Formula, Symmetry, System, Method, Remark, Result
amorphous TiO₂ with 4.1 OH/nm², -, "reaction O-H* + HfCp(OMe)3 → O-Hf(C5H5)(OMe)2* + MeOH (HfCp(OMe)3 = (cyclopentadienyl)trimethoxohafnium), 1.46 nm² supercell", optB88-vdW//r²SCAN+rVV10, r2SCAN+rVV10 missed its lab check on barriers; one patch of a glass that a learned potential made, ΔE‡ (from the adsorbed state) 0.37 eV; ΔETS (vs. separated reactants) -1.87 eV
polar orthorhombic (Pca21) ZrO2 with Sr on 3.12% of the cation sites and compensating vacancies on 1.56% of the O sites, -, "(001) film at -1% biaxial strain, one quasi-random Zr31SrO63 cell, single domain, axis 1 the long one and 3 along the polarization as counted from fluorite", DFT-r2SCAN, not checked against measurements, stiffness coefficient C11 379 GPa; stiffness coefficient C22 367 GPa; stiffness coefficient C33 377 GPa; stiffness coefficient C23 128 GPa; stiffness coefficient C13 116 GPa; stiffness coefficient C12 157 GPa
InGaZnO₄, #10, "Li_Zn-Hᵢ pair, chemically ordered cations, lowest-energy relaxed structure in each charge state", HSEsol, not checked against measurements, (+/0) donor level above the valence band 0.07 eV; rate of change with pressure of ET − EV for the (+1/0) level -18 meV/GPa; pressure coefficient of the energy separation from the (+1/0) level up to the CBM 41 meV/GPa
peroxy linkage formed by self-trapped holes (charge state +2) in an amorphous oxide of In and Zn in the atomic ratio 1:5, -, "on atoms within a few Å of an O site at the top of the valence band, originally bonded to Zn at 1.90 Å, Zn at 1.98 Å, Zn at 1.98 Å, Zn at 2.18 Å, Zn at 2.29 Å, Fermi level at the conduction band minimum, against the perfect film", DFT-r2SCAN, "a learned potential made the glass; not checked against measurements, and a related check on crystals missed; one site in one model; the holes would rather be in the valence band", "E_form, charge state +2 2.31 eV"
amorphous In-Ga oxide (In:Ga = 1:1), -, "O atom (neighbours Ga at 1.87 Å (which has 4 O), In at 2.04 Å (4 O), In at 2.20 Å (4 O); 2.53 Å from the defect) at an O vacancy (charge 0; the missing O was bonded to 3 In; nearest metals In at 1.8 Å, In at 2.0 Å, In at 2.0 Å, Ga at 3.2 Å and In at 3.6 Å)", LAK on r²SCAN geometries, such values missed their lab check; a learned potential made the glass, ¹⁷O QCC (C_Q) 5.35 MHz; η (EFG) 0.09
a free-standing (100) film of 8 cation layers cut from body-centred tetragonal (P42/mnm) AlN, -, "indexed on a 5.3 × 5.3 × 3.1 Å cell, bare", one-shot HSE06 on r²SCAN+rVV10 orbitals and geometries, not checked against measurements, "specific surface energy (mean of both faces) 1.67 J/m²; E − E_bulk(wurtzite, P63mc) 279.4 meV per cation; energy of the crystal that it was cut from relative to the bulk wurtzite (P63mc) phase 66.6 meV per cation"
Mo(C₆H₆)₂ adsorbed at the bare (100) facet of TiN, -, "adsorbed without dissociation, 0.86/nm²", vdW-DF2, the same calculation in r2SCAN+rVV10 missed its lab check, "adsorption energy, negative when adsorption is favourable -0.60 eV"
the gas-phase reaction SiH3(OtBu) → SiH3(OH) + Me2C=CH2, -, -, r²SCAN-D4//PBE0-D3(BJ), not checked against measurements, "reaction enthalpy change, ΔH_rxn (298 K) 62.5 kJ mol⁻¹"
2×2 Al-adatom reconstruction of clean AlN(0001), -, "neutral In atom on Al's site, 1.00 nm² supercell", r²SCAN+rVV10, "its k-points omit Γ, so the gap may be too wide", "highest occupied level of the slab (with In in the fifth atomic layer, relative to vacuum) -4.46 eV; lowest unoccupied level of the slab (with In in the fifth atomic layer, relative to vacuum) -3.02 eV"
gas-phase dissociation Mo(NtBu)2Br2 → Mo(NtBu)Br2 + NtBu, -, -, PBE0-D3(BJ)//ωB97X-D3(BJ), not checked against measurements; the double hybrid and the other functionals disagree, dissociation energy at 0 K 4.30 eV
monoclinic HfO₂, -, "Hᵢ-Oᵢ pair, charge +1, at a 3-fold site of O, C1 symmetry, local vibrational mode: the highest of 4, mainly a stretch of O-H", RPBE at r²SCAN's lattice, -, mode frequency (harmonic) 3449 cm⁻¹
amorphous SiO₂ with 4.1 OH/nm², -, "tricarbonyl(trimethylenemethane)ruthenium adsorbed on a full inhibitor layer of 1,2,4-triazole (bound by triazole + OH* → C2H2N3* + H2O; 3.4 per nm²), less one molecule per cell,, 1.45 nm² supercell, gas pressure 10 Pa", transition-state theory on optB88-vdW//r²SCAN+rVV10, not checked against measurements; one patch of a glass that a learned potential made; the slab has a lower form; with estimated vibrations, "common logarithm of the fraction of sites occupied by the intact molecule at equilibrium at 250 °C, disregarding reactions -6.3"
ordered Hf₀.₅Zr₀.₅O₂, #2, "Cu_Hf center, atomically ordered alloy", DD-RSH-CAM, less sure for a partly filled d or f shell; this method missed its lab check, (+/2-) transition level above the valence band 1.76 eV; (+/2-) transition level below the conduction band 4.76 eV; (2-/3-) triple acceptor level above the valence band 5.72 eV; (2-/3-) triple acceptor level below the conduction band 0.80 eV
the reaction CH2NCH* → CHNCH* + H* on Ir(111), -, -, harmonic transition-state theory on r²SCAN+rVV10//rev-vdW-DF2, the same calculation in rev-vdW-DF2 missed its lab check on barriers, log10 of the rate constant of the forward reaction in s⁻¹ at 200 °C 6.5; log10 of the rate constant of the forward reaction in s⁻¹ at 300 °C 7.7; log10 of the rate constant of the forward reaction in s⁻¹ at 400 °C 8.5; log10 of the backward rate constant in site⁻¹ s⁻¹ at 300 °C and unit coverages 8.1
bare Mo(110), -, "reaction MoO2Cl2 → MoOCl* + O* + Cl* (in which further bonds part too), 1.12 nm² cell", r²SCAN+rVV10, a structure isn't fully relaxed; other bonds change too, Bader charge of the reacting O atom at the transition state -1.16 e
"hydroxylated α-Al₂O₃ substrate, (0001) face, bridging OH site density 15.3 nm⁻²", -, "reaction O-H* + SiCl4 → O-SiCl3* + HCl (first ligand exchange), 1.37 nm² surface cell", transition-state theory on r²SCAN+rVV10, this method missed its lab check on barriers, "log rate (base 10, s⁻¹ per free site) with the gas at 1 Torr as the initial state, at 100 °C -4.3; log rate (base 10, s⁻¹ per free site) with the gas at 1 Torr as the initial state, at 200 °C -3.1; log rate (base 10, s⁻¹ per free site) with the gas at 1 Torr as the initial state, at 300 °C -2.3; log rate (base 10, s⁻¹ per free site) with the gas at 1 Torr as the initial state, at 400 °C -1.7; log10[k(100 °C)/s⁻¹], starting from the adsorbed state 1.3; log10[k(200 °C)/s⁻¹], starting from the adsorbed state 3.5"
reaction 2 IrCp(CO)2(g) + 11 AlH3(N(CH3)3)(g) → Ir2Al9(s) + 2 AlCp(g) + 11 N(CH3)3(g) + 4 CO(g) + 33/2 H2(g), -, -, r²SCAN+rVV10//rev-vdW-DF2, "this method missed its lab check, putting depositions too far uphill", "ΔEel for the reaction -0.97 eV; ΔG_rxn (200 °C, each gas at 1 bar) -13.85 eV; ΔG_rxn (300 °C, each gas at 1 bar) -16.32 eV; ΔG_rxn (400 °C, each gas at 1 bar) -18.82 eV"
SrPd₂Sb₂, #129, crystal structure from r2SCAN, r²SCAN + Boltzmann transport with a constant relaxation time, this method missed its lab check on Hall coefficients for a constant mean free path; so anisotropic that a polycrystal's value can lie far from the mean, "ordinary Hall effect (OHE) coefficient in a weak a-axis magnetic field at 295 K (negative for electrons) 4.03 ×10⁻¹⁰ m³/C; ordinary Hall resistivity per unit field ρH/B at 295 K for weak B along c (negative for electron-like conduction) -1.93 ×10⁻¹⁰ m³/C; ordinary ⟨RH⟩ (295 K, B → 0, orientation average) 2.04 ×10⁻¹⁰ m³/C"
Ti₃AlC(001)/amorphous HfO₂/Ti₃AlC(001), -, "Ti atom (bonded to 1 O at 2.00 Å, 1 C at 2.09 Å and 4 Al at 2.74 to 3.05 Å; in the electrode's outer plane) in a stack", PBEsol ΔSCF on r²SCAN geometries, atoms' shifts narrowly missed their lab check; one small model of the interface; the stack's own moments are left out, "titanium 2p3/2 photoelectron binding energy Eb below the Fermi level, calibrated to one experimental reference line 454.60 eV; Ti 2p CLS vs. mean BE inside the electrode -0.02 eV; initial-state Ti 2p binding-energy shift with respect to the average line position in the electrode interior 0.10 eV; total minus initial-state Ti 2p core-level shift, both referenced to the mean line inside the electrode -0.12 eV"
Si(111):H with a single H on every topmost Si atom, -, "O atom (in C5H9O2; bonded to C, and to Si of the surface; accepting an H bond from O) of reacted acetylacetone (enol) (turned into C5H9O2 (with H from the slab, on Si)), coverage = 0.87/nm2", PBEsol ΔSCF on r²SCAN+rVV10 geometries, not checked against measurements; other products may be lower, O 1s binding energy shift relative to O bonded to C in gas-phase acetylacetone -0.87 eV
Ru(0001) (clean surface), -, "reaction SiH(NMe2)3 → Si(NMe2)3* + H* (SiH(NMe2)3 = tris(dimethylamino)silane) at a full inhibitor layer of aniline (bound by aniline → C6H6N* + ½ H2; 1.9 per nm²), 1.57 nm² supercell, gas pressure 10 Pa", transition-state theory on optB88-vdW//r²SCAN+rVV10, "not checked against measurements; assumes that the H is carried off; from a constrained structure, not a true saddle; with estimated vibrations", "log10 of the net rate per site in s⁻¹ at 150 °C, ignoring competing reactions 2.4; log10 of the net rate per site in s⁻¹ at 250 °C, ignoring competing reactions 1.1; log10 of the net rate per site in s⁻¹ at 350 °C, ignoring competing reactions 0.4"
monoclinic ZrO₂, #14, "oxygen monovacancy (V_O), four-coordinate oxygen site, q = +2, without phonon-carrier scattering, defect density 1 × 10²⁰ cm⁻³, orientational average", PBEsol (partly with r²SCAN force constants) + T-matrix and Boltzmann transport, the same calculation in r2SCAN missed its lab check on dopants that give free carriers; the defect's scattering is probably a little low; the host's anharmonic force constants fit less well than usual; a lower structure may have been missed; this charge state may not be the stable one, phonon thermal conductivity kph at room temperature for a Casimir length of 20 nm 4.46 W m⁻¹ K⁻¹; phonon thermal conductivity kph at room temperature for a Casimir length of 100 nm 6.31 W m⁻¹ K⁻¹; phonon thermal conductivity kph at room temperature for a Casimir length of 1000 nm 8.22 W m⁻¹ K⁻¹
an isolated pair of neutral Te and Pb atoms, -, "lowest electronic state found, relative to the separate atoms", scalar-relativistic LDA, "not checked against measurements; lacks spin-orbit coupling, which matters here", interatomic potential energy U(r) at r = 2 Å 0.457 eV; interatomic potential energy U(r) at r = 2.2 Å -3.244 eV; interatomic potential energy U(r) at r = 2.4 Å -4.691 eV
Hf2Ni3Si4, Cmce, "r2SCAN structure, axes a < c < b", DFT-PBEsol, -, "ρλ along the a axis at constant λ 14.5 ×10⁻¹⁶ Ω m²; ρ₀λ product along b (constant mean free path approximation) 35.8 ×10⁻¹⁶ Ω m²; resistivity–mean free path product for transport along c, constant-λ approximation 19.5 ×10⁻¹⁶ Ω m²; ρ0λ from the directionally averaged conductivity in the constant-mean-free-path approximation 20.3 ×10⁻¹⁶ Ω m²"
first intermediate in the aqueous cleavage of the Ge-Ge bond of GeH2F-GeH3 (a cluster model of germanium) by HF2⁻, -, "3 further explicit waters, etchant at 1 mol/L, associative path; at this point: adduct", ωB97M-V/SMD//B3LYP-D4, -, Wiberg bond index of the Ge–Ge bond to the leaving group 0.97; IAO net charge q(Ge) of the central atom 0.75 e; IAO charge q(Ge) of the leaving atom 0.24 e
"(Lu, Ta) co-doped monoclinic HfO₂ (P21/c) with 12.5% Lu and 12.5% Ta on the cation sites", -, "stress-free, Hf₂₄Lu₄Ta₄O₆₄ SQS supercell, one configuration", DFT-PBEsol, not checked against measurements, "smallest of the three pseudocubic lattice parameters 5.103 angstrom; length of the middle pseudocubic axis 5.184 angstrom; max(apc, bpc, cpc) 5.273 angstrom"
Cu, #225, "free-standing (100) nanofilm (thickness 1.79 nm), 10 ML thick", RPBE on rescaled r²SCAN geometries, -, N(EF) 0.316 states/(eV atom)
gas-phase dissociative ionization e⁻ + Et2S2 → CH3CHSSCH2CH3 + H⁺ + 2 e⁻, -, parent molecule: diethyl disulfide, B2GP-PLYP-D3(BJ)//ωB97X-D3(BJ), not checked against measurements, 0 K thermochemical limit for the reaction 17.48 eV
"gas-phase electron–SnH₃F collision process yielding the SnH₂F⁺ fragment ion, a neutral H atom and 2 free electrons", -, -, ωB97M-V//ωB97X-D3(BJ), not checked against measurements, 0 K thermochemical limit for the reaction 11.21 eV
one Ne atom on free-standing pristine monolayer 1T-PtSe2, -, -, transition-state theory on r²SCAN+rVV10, "not checked against measurements; bonds of the sheet break open; may not be converged; rough, by a factor of ten or more; no tunnelling", "log10 of the permeation rate per pore in s⁻¹ from the gas at 1 bar and 25 °C -88.6; log10 of the pre-exponential term of the membrane-crossing rate in s⁻¹ per pore, from feed gas at 1 bar and 25 °C 5.9; log10 of the permeation rate per pore in s⁻¹ from the gas at 1 bar and 400 °C -35.7; log10 of the pre-exponential term of the membrane-crossing rate in s⁻¹ per pore, from feed gas at 1 bar and 400 °C 6.2"
exchange reaction ZrCl₄(g) + SiH₂Cl₂(g) → ZrHCl₃(g) + SiHCl₃(g), -, -, ωB97M-V//ωB97X-D3(BJ), not checked against measurements; the saddle lies below the separated products; a lower saddle may exist, 298 K activation enthalpy for the singlet channel measured from the separated-reactant asymptote 95.8 kJ mol⁻¹
rutile TiO₂, -, "(001) layer at 25% of the full epitaxial strain imposed by IrO₂, P42/mnm symmetry, ideal rutile setting with a ≤ b, single-domain response at constant strain and 0 K", DFT (LDA), the same calculation in r2SCAN+rVV10 missed its lab check; functionals disagree over twofold along one direction; undoped rutile TiO2 comes out much too soft, ⟨εs⟩ 208; total (electronic + ionic) out-of-plane dielectric constant 281; zero-frequency relative permittivity along a 171; static permittivity in the b direction 171; static relative permittivity along the c axis 281